Calculated properties

r2SCAN ΔSCF on r2SCAN+rVV10 geometries gives a Zr atom (in C4H12N2Zr; bonded to 2 N, and to 3 O of the surface) of the adsorbed product of the step O-H* + O-Zr(NMe2)3* → (O)2Zr(NMe2)2* + HNMe2 (earlier: Zr(NMe2)4 binds at O-H and loses NMe2 as HNMe2) on La₂O₃(0001) (hexagonal, hydroxylated, 10.0 OH/nm²) (coverage 0.83 per nm²) (remark: its lab check passed, but had no case like this; one of several forms of this termination; the surface is metastable, as it has a lower form; its calibration, in a metal, may not carry over; the product may have lower forms; a little less sure, as it converged slowly; less sure for a transition metal in a compound) a core-level Zr 3d5/2 binding energy (from the vacuum level of the adsorbate-free surface, calibrated to one measured line) of 183.72 eV.

PBEsol ΔSCF on r2SCAN+rVV10 geometries predicts that a surface Zr atom (bonded to 6 O, and to N of the adsorbate; 1.3 Å below the adsorbate-free surface's top heavy atom) beside intact adsorbed benzotriazole on hydroxylated monoclinic ZrO₂(1̄11) surface (4.5 bridging OH/nm²) (coverage 0.75 per nm²) (remark: its lab check passed, but had no case like this; its calibration, in a metal, may not carry over; at best metastable, as a reacted form is lower; a bond of the surface opens; less sure for a transition metal in a compound) has a core-level Zr 3d5/2 binding energy (from the vacuum level of the adsorbate-free surface, calibrated to one measured line) of 186.00 eV.

r2SCAN ΔSCF on r2SCAN+rVV10 geometries gives a Zr atom (in C12H33N4Zr; bonded to 4 N, and to 2 O of the surface) of reacted Zr(NEtMe)4 (turned into C12H33N4Zr (with H from the slab, on Ga and O)) on a-InGaZnO₄ (6.9 OH/nm²) (coverage 0.43 per nm²) (remark: its lab check passed, but had no case like this; one small patch, and a learned potential made the glass; the surface is metastable, as it has a lower form; its calibration, in a metal, may not carry over; other products may be lower; less sure for a transition metal in a compound) a core-level Zr 3d5/2 binding energy (from the vacuum level of the adsorbate-free surface, calibrated to one measured line) of 185.34 eV.

RPBE ΔSCF on r2SCAN+rVV10 geometries predicts that a Zr atom (bonded to 4 N, and to Ni and Si of the surface) of intact adsorbed Zr(NMe2)4 on pristine (010) facet of Pnma NiSi (smallest lattice constant b) (coverage 0.44 per nm²) (remark: its lab check passed, but had no case like this; the thin slab distorts; the surface is metastable, as it has a lower form; partly dissociated, with a bond stretched by over 18%; its calibration, in a metal, may not carry over; less sure for a transition metal in a compound) has a core-level Zr 3d5/2 binding energy (from the Fermi level, calibrated to one measured line) of 180.39 eV.

r2SCAN ΔSCF on r2SCAN+rVV10 geometries predicts that a Zr atom (in C6H18N3Zr; bonded to 3 N, and to F and O of the surface) of reacted Zr(NMe2)4 (split into C6H18FN3Zr (with F from the slab, on O and Si) and C2H6N (on Si)) on α-cristobalite SiO2(101) with 4.9 F per nm² (coverage 0.61 per nm²) (remark: its lab check passed, but had no case like this; its calibration, in a metal, may not carry over; other products may be lower; less sure for a transition metal in a compound) has a core-level Zr 3d5/2 binding energy (from the vacuum level of the adsorbate-free surface, calibrated to one measured line) of 187.51 eV.